Calculated properties

Formula, Space group, Case, Theory, Remark, Result
L12 TiPd3, Pm-3m, r2SCAN structure, LAK, -, average carrier speed at the Fermi level 4.55 ×10⁵ m/s
gaseous c-C2H4O, -, name: ethylene oxide, ωB97X-D3(BJ), -, ZPVE 1.580 eV; smallest harmonic wavenumber 825 cm-1; highest harmonic frequency ω_max 3215 cm-1
low-density amorphous InGaZnO4 (5.24 g/cm³), -, "O atom (bonded to 1 In, 1 Ga and 1 Zn; 2.75 Å from the defect) at an O vacancy (charge +2; the missing O was bonded to 1 Ga and 2 Zn; nearest metals Zn at 1.9 Å, Zn at 2.0 Å, Ga at 2.2 Å, Zn at 3.3 Å and Ga at 3.5 Å)", HSE06 on r²SCAN geometries, such values missed their lab check; a learned potential made the glass, nuclear quadrupole coupling constant C_Q of ¹⁷O 6.16 MHz
rutile SnO2, P42/mnm, "Pt-on-Sn substitution (Pt_Sn), charge state 0, 1×10²⁰ defects per cm³", r²SCAN + T-matrix and Boltzmann transport, this method missed its lab check, average phonon-defect scattering rate at 1.5 THz due to force-constant changes only 0.26 ns⁻¹; average phonon-defect scattering rate at 2 THz due to force-constant changes only 0.86 ns⁻¹; average phonon-defect scattering rate at 3 THz due to force-constant changes only 9.5 ns⁻¹; average phonon-defect scattering rate at 4 THz due to force-constant changes only 31 ns⁻¹; average phonon-defect scattering rate at 6 THz due to force-constant changes only 33 ns⁻¹; average phonon-defect scattering rate at 8 THz due to force-constant changes only 59 ns⁻¹
amorphous HfO2 with 6.7×10¹⁴ OH/cm², -, "reaction O-H* + Ru(dmbd)(CO)3 → O-Ru(CO)3(dmbd·H)* (Ru(dmbd)(CO)3 = tricarbonyl(2,3-dimethylbutadiene)ruthenium), cell footprint 1.19 nm²", rev-vdW-DF2//r²SCAN+rVV10, not checked against measurements; one patch of a glass that a learned potential made, adsorbed-product state energy with respect to the isolated reactants (with annealing of the surface) 0.20 eV
alpha-quartz SiO2, -, "Cr-on-Si substitution (Cr_Si), lowest-energy configuration for each charge state", r2SCAN, not checked against measurements, charge-state transition level (+/0) referenced to the VBM 1.24 eV; ∂(ε(+1/0) − E_VBM)/∂P 39 meV/GPa; d[EC − ε(+1/0)]/dP 54 meV/GPa
bare a-Al2O3, -, "(dimethylamino)trimethylsilane adsorbed, cell footprint 1.11 nm², gas pressure set to 10 Pa", transition-state theory on HSE06-D3(BJ)//r²SCAN+rVV10, not checked against measurements; one patch of a glass that a learned potential made, "log10 of the equilibrium site occupancy (fraction of sites) by the intact molecule at 250 °C, neglecting reactions 0.0"
dissociation of gaseous ScH2(NH2)⁻ into ScH2 and NH2⁻, -, -, ωB97M-V//ωB97X-D3(BJ), not checked against measurements, dissociation energy D_0 4.13 eV
polar o-HfO2 with 6.25% of the cations replaced by Dy and 1.56% of the O sites left vacant as compensation, -, "zero stress, single Hf30Dy2O63 SQS cell, homogeneous polarization switching with polar and spacer layers interchanged", HSE06 on r²SCAN+rVV10 geometries, "not checked against measurements; may be too low, as this method's own top may lie elsewhere; another path to the same state is lower", polarization reversal barrier 52.1 meV per formula unit
reaction Ru(cod)(CO)3(g) + 10 H2(g) → Ru(s) + 3 CO(g) + 8 CH4(g), -, "cod: 1,5-cyclooctadiene", ωB97M(2) with measured sublimation enthalpies, the same calculation in ωB97M-V missed its lab check, reaction enthalpy at 298 K -5.60 eV
CuAu-ordered GaAlAs2, P-4m2, "Mg interstitial defect (Mg_i), chemically ordered alloy", DD-RSH-CAM, a further charge may be stable; a lower state may be missing; the guest may have taken a host atom's site; this method missed its lab check, lowest stable net charge 0.00 e
bare Cu2O(111), -, "ordered monolayer of the thiol C6H5F9S (R-SH → RS* + H*, R = 1H,1H,2H,2H-perfluorohexyl, H* on a surface anion)", r²SCAN+rVV10 on rev-vdW-DF2 geometries, "this kind of calculation missed its lab check; a non-stoichiometric surface may be more stable; at one density or more, includes a rearrangement of the surface", "molecular areal density of lowest energy per molecule (candidates 1.61, 2.15 and 3.23) 1.61 molecules/nm²"